Task: estimate the r2SCAN meta-GGA result for LuFe2B6 (Immm).
Answer: magnetic moment per atom 0.00 Bohr magnetons per atom

Task: estimate the r²SCAN+U result for Li2Ni5FeO8 (Cmmm) (remark: the magnetic order is undecided).
Answer: magnetic moment per atom 0.38 Bohr magnetons per atom

Task: estimate the r2SCAN meta-GGA result for Sc2GeS (I41/amd).
Answer: magnetic moment per atom 0.00 Bohr magnetons per atom

Task: estimate the r²SCAN+rVV10 result for BaRhH2 (Cmcm).
Answer: magnetic moment per atom 0.00 Bohr magnetons per atom

Task: estimate the DFT (PBEsol) result for V2IrB2 (P4/mbm).
Answer: magnetic moment per atom 0.00 Bohr magnetons per atom

Q: What does DFT (PBEsol) give for SrCd4Al (Cmmm)?
A: The magnetic moment per atom is 0.00 Bohr magnetons per atom.

Q: What does r2SCAN meta-GGA give for ScCrB4 (P6/mmm)?
A: The magnetic moment per atom is 0.00 Bohr magnetons per atom.

Q: What does r2SCAN meta-GGA give for FeIr3 (P4/mmm)?
A: The magnetic moment per atom is 0.00 Bohr magnetons per atom.

Task: estimate the r²SCAN+rVV10 result for Cs2TlBiBr6 (P4/m).
Answer: magnetic moment per atom 0.00 Bohr magnetons per atom

Q: What does r2SCAN meta-GGA give for Nd2V2O4(SeO3)4·H2O (C2/c) (remark: 4f moments left out)?
A: The magnetic moment per atom is 0.00 Bohr magnetons per atom.

Task: estimate the r2SCAN meta-GGA result for Li2BeCl4 (I-42m).
Answer: magnetic moment per atom 0.00 Bohr magnetons per atom

Task: estimate the r²SCAN+rVV10 result for SnGeTe2 (P21/m).
Answer: magnetic moment per atom 0.00 Bohr magnetons per atom

Q: What does r2SCAN meta-GGA give for Li4Cu3Ti2O9 (C2/m) (remark: the magnetic order is undecided)?
A: The magnetic moment per atom is 0.06 Bohr magnetons per atom.

Task: estimate the r²SCAN+rVV10 result for K2Pb2O3 (I213).
Answer: magnetic moment per atom 0.00 Bohr magnetons per atom

Q: What does r2SCAN meta-GGA give for Sr2CdO2Cl2 (C2/m)?
A: The magnetic moment per atom is 0.00 Bohr magnetons per atom.

Q: What does r²SCAN+rVV10 give for Cs2PbCl6 (Fm-3m)?
A: The magnetic moment per atom is 0.00 Bohr magnetons per atom.